Simulation summary

With PBE, we obtain for kosmochlor (CrNaSi2O6) a ΔEf of -2.4 eV/atom.

With G0W0 with the Wannier-Mott model (from r2SCAN), we obtain for hawleyite (cadmium sulphide) a lowest G₀W₀-BSE excitation energy at Q = 0 of 2.31 eV.

With r2SCAN, we obtain for Pt2Mo-type MoNi2 (space group Immm) a calculated density of 9.83 g/cm^3, a cohesive energy of 5.02 eV/atom and a total density of states (TDOS) at EF of 0.688 per eV per atom.

Calculations on Ti3AlN4 (space group Pm-3m) with r2SCAN yield a magnetic moment of 0.0 Bohr magnetons per atom.

Calculations on VZrF6 (space group Imma) with r2SCAN+U (remark: the magnetic order is undecided) yield a magnetic moment of 0.0 Bohr magnetons per atom.

With r2SCAN, we obtain for ZnNi2Nb (space group Fm-3m) an average volume per atom of 13 Å3/atom.

With r2SCAN, we obtain for Li7RuO6 (space group R3) a largest atomic magnetic moment of 1.59 Bohr magnetons, a net magnetization of 0.00 T and an energy of the lowest non-ferromagnetic order relative to the ferromagnetic state of -14 meV per magnetic atom.

Calculations on GaMnOs2 (space group Fm-3m) with r2SCAN yield a calculated density of 15.68 g/cm^3, a cohesive energy of 5.68 eV/atom and a total density of states (TDOS) at EF of 0.39 per eV per atom.

Calculations on BaY2O4 (barium yttrium oxide) (space group Pnma) with r2SCAN yield an average volume per atom of 16 Å3/atom.

Calculations on CsYMnSe3 (space group Cmcm) with r2SCAN linear response, Monte Carlo yield an AFM transition temperature T_N from linear-response Jij of 97 K.

With LAK, we obtain for AlKSi (space group P63/mmc) a calculated density of 1.85 g/cm^3.

Calculations on OsTiLaO6 (space group P312) with r2SCAN yield a magnetic moment of 0.0 Bohr magnetons per atom.